Relaxed structures from a DFT study of CH3 adsorbed on Al/Ir-terminated IrAl(110) precovered with 7.8 Cl per nm²

They can include metastable forms and reference structures, such as a clean host or a free molecule. Learned potentials proposed many of the starting structures, and made any amorphous part.

A slab (Al32CCl8H3Ir32), relaxed in rev-vdW-DF2 with the first 32 atoms held:
76
Lattice="10.4141 0 0 -3.4714 9.8185 0 0 0 22.5" pbc="T T F"
Ir 0.868 1.227 6
Al 3.471 1.227 6
Ir 6.075 1.227 6
Al 8.678 1.227 6
Al 0 3.682 6
Ir 2.603 3.682 6
Al 5.207 3.682 6
Ir 7.81 3.682 6
Ir -0.868 6.136 6
Al 1.736 6.136 6
Ir 4.339 6.136 6
Al 6.943 6.136 6
Al -1.736 8.591 6
Ir 0.868 8.591 6
Al 3.471 8.591 6
Ir 6.075 8.591 6
Al 0 0 8.126
Ir 2.603 0 8.126
Al 5.207 0 8.126
Ir 7.81 0 8.126
Ir -0.868 2.455 8.126
Al 1.736 2.455 8.126
Ir 4.339 2.455 8.126
Al 6.943 2.455 8.126
Al -1.736 4.909 8.126
Ir 0.868 4.909 8.126
Al 3.471 4.909 8.126
Ir 6.075 4.909 8.126
Ir -2.603 7.364 8.126
Al 0 7.364 8.126
Ir 2.603 7.364 8.126
Al 5.207 7.364 8.126
Ir 6.066 1.225 10.226
Al 8.657 1.232 10.245
Al -0.012 3.7 10.245
Ir 2.6 3.673 10.212
Al 5.187 3.688 10.239
Ir -0.868 6.145 10.226
Al 1.732 6.126 10.226
Ir 4.325 6.146 10.19
Al 6.93 6.153 10.239
Ir 0.855 8.6 10.22
Al 3.48 8.598 10.225
Ir 6.082 8.598 10.212
Al 3.472 1.231 10.259
Ir 0.835 1.251 10.253
Ir 7.798 3.691 10.251
Al -1.739 8.589 10.258
Ir 7.702 0.062 12.232
Ir 6.066 4.916 12.227
Ir 0.773 4.99 12.233
Ir 2.726 7.277 12.183
Ir 9.453 2.521 12.279
Ir 4.209 2.573 12.259
Ir 7.655 7.448 12.259
Ir -0.852 9.807 12.3
Al 10.398 0.01 12.471
Al 1.722 2.468 12.471
Al -1.741 5.069 12.548
Al 6.791 2.405 12.551
Al 0.006 7.419 12.595
Al 1.686 9.796 12.594
Al 3.421 4.922 12.819
Al 5.179 7.408 12.816
Cl 0.209 1.691 14.272
Cl 8.087 3.49 14.312
Cl 5.226 1.834 14.423
Cl -1.723 6.74 14.423
Cl 1.779 7.944 14.371
C 2.591 0.014 14.481
Cl 1.792 4.578 14.503
Cl 5.196 5.526 14.541
Cl 4.954 9.056 14.504
H 2.674 1.046 14.835
H -1.821 9.401 14.839
H -0.064 9.262 14.929

A slab (Al32CCl8H3Ir32), relaxed in rev-vdW-DF2 with the first 32 atoms held:
76
Lattice="10.4141 0 0 -3.4714 9.8185 0 0 0 22.5" pbc="T T F"
Ir 0.868 1.227 6
Al 3.471 1.227 6
Ir 6.075 1.227 6
Al 8.678 1.227 6
Al 0 3.682 6
Ir 2.603 3.682 6
Al 5.207 3.682 6
Ir 7.81 3.682 6
Ir -0.868 6.136 6
Al 1.736 6.136 6
Ir 4.339 6.136 6
Al 6.943 6.136 6
Al -1.736 8.591 6
Ir 0.868 8.591 6
Al 3.471 8.591 6
Ir 6.075 8.591 6
Al 0 0 8.126
Ir 2.603 0 8.126
Al 5.207 0 8.126
Ir 7.81 0 8.126
Ir -0.868 2.455 8.126
Al 1.736 2.455 8.126
Ir 4.339 2.455 8.126
Al 6.943 2.455 8.126
Al -1.736 4.909 8.126
Ir 0.868 4.909 8.126
Al 3.471 4.909 8.126
Ir 6.075 4.909 8.126
Ir -2.603 7.364 8.126
Al 0 7.364 8.126
Ir 2.603 7.364 8.126
Al 5.207 7.364 8.126
Ir 0.863 1.231 10.231
Al 3.461 1.219 10.242
Ir 6.107 1.214 10.235
Al -0.001 3.688 10.225
Ir 2.625 3.67 10.246
Ir 7.802 3.682 10.207
Ir -0.855 6.128 10.188
Ir 4.335 6.133 10.227
Al 6.951 6.126 10.237
Al 1.743 6.151 10.226
Al -1.726 8.579 10.23
Ir 0.87 8.596 10.198
Al 8.694 1.228 10.277
Al 5.202 3.679 10.256
Al 3.485 8.589 10.265
Ir 6.058 8.597 10.28
Ir -0.742 2.447 12.245
Ir 0.768 5.03 12.183
Ir 2.696 7.292 12.238
Ir -2.596 7.362 12.225
Ir -0.755 9.683 12.233
Ir 4.332 2.404 12.279
Ir 6.207 4.814 12.25
Ir 7.795 0.064 12.395
Al 6.981 2.448 12.43
Al 1.735 9.748 12.4
Al 0.083 0.032 12.525
Al 5.225 7.236 12.515
Al 1.772 2.455 12.562
Al 3.513 4.88 12.636
Al -1.709 4.901 12.704
Al 0.023 7.351 12.916
C 7.095 1.055 14.241
Cl 1.856 4.296 14.314
Cl 5.52 8.712 14.317
Cl 1.562 0.564 14.363
H 6.625 2.062 14.36
Cl 5.201 5.429 14.425
Cl 9.088 3.456 14.5
Cl 1.739 7.778 14.525
Cl -1.72 6.942 14.569
H 6.356 0.405 14.729
Cl 4.289 2.257 14.668
H 8.005 1.1 14.842

A slab (Al32CCl8H3Ir32), relaxed in rev-vdW-DF2 with the first 32 atoms held:
76
Lattice="10.4141 0 0 -3.4714 9.8185 0 0 0 22.5" pbc="T T F"
Ir 0.868 1.227 6
Al 3.471 1.227 6
Ir 6.075 1.227 6
Al 8.678 1.227 6
Al 0 3.682 6
Ir 2.603 3.682 6
Al 5.207 3.682 6
Ir 7.81 3.682 6
Ir -0.868 6.136 6
Al 1.736 6.136 6
Ir 4.339 6.136 6
Al 6.943 6.136 6
Al -1.736 8.591 6
Ir 0.868 8.591 6
Al 3.471 8.591 6
Ir 6.075 8.591 6
Al 0 0 8.126
Ir 2.603 0 8.126
Al 5.207 0 8.126
Ir 7.81 0 8.126
Ir -0.868 2.455 8.126
Al 1.736 2.455 8.126
Ir 4.339 2.455 8.126
Al 6.943 2.455 8.126
Al -1.736 4.909 8.126
Ir 0.868 4.909 8.126
Al 3.471 4.909 8.126
Ir 6.075 4.909 8.126
Ir -2.603 7.364 8.126
Al 0 7.364 8.126
Ir 2.603 7.364 8.126
Al 5.207 7.364 8.126
Ir 0.863 1.22 10.2
Al 3.462 1.224 10.228
Ir 6.088 1.218 10.241
Al 0.015 3.667 10.236
Ir 2.617 3.672 10.185
Al 5.207 3.692 10.227
Ir 7.809 3.678 10.231
Al 1.755 6.127 10.236
Ir 4.345 6.143 10.2
Ir 0.871 8.594 10.232
Ir 6.103 8.572 10.237
Al 8.678 1.23 10.252
Ir -0.871 6.139 10.281
Al 6.958 6.125 10.262
Al -1.72 8.581 10.263
Al 3.468 8.59 10.252
Ir -0.702 2.365 12.247
Ir 4.206 2.55 12.185
Ir 6.15 4.829 12.242
Ir 0.888 4.895 12.223
Ir 2.743 7.236 12.248
Ir -0.766 9.775 12.242
Ir 4.341 9.816 12.278
Al 5.234 7.323 12.412
Ir 7.794 7.376 12.365
Al -3.424 9.807 12.415
Al 8.685 4.782 12.516
Al 0.122 7.401 12.517
Al 6.955 2.425 12.596
Al 1.767 9.817 12.594
Al 1.765 2.422 12.854
Al 3.515 4.895 12.861
C 6.743 8.126 14.146
Cl 5.256 1.809 14.313
Cl -1.218 6.381 14.277
Cl 8.668 3.12 14.382
H 5.712 7.803 14.408
Cl 1.68 7.97 14.381
H 6.691 9.207 14.402
Cl 2.048 0.772 14.538
Cl 5.165 5.18 14.541
Cl 1.706 4.319 14.568
Cl 7.789 0.015 14.673
H 7.376 7.692 14.927

A slab (Al32CCl8H3Ir32), relaxed in rev-vdW-DF2 with the first 32 atoms held:
76
Lattice="10.4141 0 0 -3.4714 9.8185 0 0 0 22.5" pbc="T T F"
Ir 0.868 1.227 6
Al 3.471 1.227 6
Ir 6.075 1.227 6
Al 8.678 1.227 6
Al 0 3.682 6
Ir 2.603 3.682 6
Al 5.207 3.682 6
Ir 7.81 3.682 6
Ir -0.868 6.136 6
Al 1.736 6.136 6
Ir 4.339 6.136 6
Al 6.943 6.136 6
Al -1.736 8.591 6
Ir 0.868 8.591 6
Al 3.471 8.591 6
Ir 6.075 8.591 6
Al 0 0 8.126
Ir 2.603 0 8.126
Al 5.207 0 8.126
Ir 7.81 0 8.126
Ir -0.868 2.455 8.126
Al 1.736 2.455 8.126
Ir 4.339 2.455 8.126
Al 6.943 2.455 8.126
Al -1.736 4.909 8.126
Ir 0.868 4.909 8.126
Al 3.471 4.909 8.126
Ir 6.075 4.909 8.126
Ir -2.603 7.364 8.126
Al 0 7.364 8.126
Ir 2.603 7.364 8.126
Al 5.207 7.364 8.126
Ir 0.872 1.228 10.23
Al 3.5 1.218 10.244
Ir 6.083 1.222 10.194
Al 8.667 1.218 10.236
Al -0.009 3.664 10.236
Ir 2.599 3.689 10.235
Al 5.207 3.691 10.242
Ir 7.793 3.697 10.214
Ir -0.838 6.115 10.23
Ir 4.312 6.159 10.225
Al 6.941 6.156 10.226
Al -1.716 8.598 10.229
Ir 0.884 8.566 10.201
Ir 6.073 8.588 10.22
Al 1.733 6.132 10.295
Al 3.451 8.595 10.279
Ir -0.793 2.349 12.213
Ir 4.485 2.39 12.22
Ir 6.179 4.911 12.217
Ir 7.752 7.469 12.191
Ir -0.705 9.745 12.215
Ir 7.714 0.051 12.25
Ir 0.834 4.817 12.303
Ir 2.606 7.34 12.376
Al 1.781 2.399 12.532
Al -1.721 4.903 12.477
Al 3.473 4.917 12.486
Al 0.048 7.332 12.549
Al 6.968 2.462 12.584
Al 5.197 7.383 12.653
Al -3.462 9.805 12.694
Al 1.764 9.804 13.08
Cl 3.616 3.395 14.295
Cl -1.486 6.964 14.347
Cl 1.677 0.719 14.355
Cl 8.371 2.947 14.38
Cl 5.665 5.907 14.437
Cl 5.357 9.367 14.444
C 2.635 7.155 14.542
Cl 0.709 4.588 14.659
H 2.95 6.156 14.861
H 1.628 7.314 14.947
H 3.304 7.906 14.972
Cl 5.177 0.38 15.214

A slab (Al32Cl8Ir32), relaxed in rev-vdW-DF2 with the first 32 atoms held:
72
Lattice="10.4141 0 0 -3.4714 9.8185 0 0 0 22.5" pbc="T T F"
Ir 0.868 1.227 6
Al 3.471 1.227 6
Ir 6.075 1.227 6
Al 8.678 1.227 6
Al 0 3.682 6
Ir 2.603 3.682 6
Al 5.207 3.682 6
Ir 7.81 3.682 6
Ir -0.868 6.136 6
Al 1.736 6.136 6
Ir 4.339 6.136 6
Al 6.943 6.136 6
Al -1.736 8.591 6
Ir 0.868 8.591 6
Al 3.471 8.591 6
Ir 6.075 8.591 6
Al 0 0 8.126
Ir 2.603 0 8.126
Al 5.207 0 8.126
Ir 7.81 0 8.126
Ir -0.868 2.455 8.126
Al 1.736 2.455 8.126
Ir 4.339 2.455 8.126
Al 6.943 2.455 8.126
Al -1.736 4.909 8.126
Ir 0.868 4.909 8.126
Al 3.471 4.909 8.126
Ir 6.075 4.909 8.126
Ir -2.603 7.364 8.126
Al 0 7.364 8.126
Ir 2.603 7.364 8.126
Al 5.207 7.364 8.126
Ir 0.872 1.231 10.23
Ir 6.091 1.218 10.197
Ir 2.619 3.661 10.226
Al 5.218 3.662 10.242
Ir 7.823 3.683 10.228
Ir -0.863 6.127 10.234
Al 1.735 6.137 10.205
Ir 4.342 6.14 10.215
Al 6.94 6.132 10.219
Ir 0.852 8.59 10.203
Ir 6.079 8.592 10.22
Al 3.49 1.207 10.261
Al 8.685 1.225 10.258
Al 0.005 3.672 10.271
Al -1.745 8.603 10.251
Al 3.456 8.592 10.254
Ir 7.712 0.04 12.242
Ir 4.493 2.33 12.246
Ir 6.196 4.826 12.201
Ir 0.986 4.91 12.226
Ir 2.651 7.273 12.22
Ir 7.703 7.391 12.2
Ir -0.747 2.333 12.282
Ir -0.752 9.723 12.261
Al 1.776 2.432 12.528
Al 3.572 4.834 12.465
Al -1.652 4.866 12.537
Al -0.013 7.357 12.455
Al 7.007 2.452 12.644
Al 5.196 7.377 12.621
Al -3.449 9.764 12.812
Al 1.762 9.759 13.021
Cl 3.26 3.032 14.327
Cl 5.147 5.68 14.347
Cl 1.299 6.453 14.291
Cl -1.924 6.376 14.359
Cl 5.216 9.173 14.447
Cl 1.626 0.197 14.496
Cl 8.512 2.814 14.471
Cl 1.775 9.749 15.187
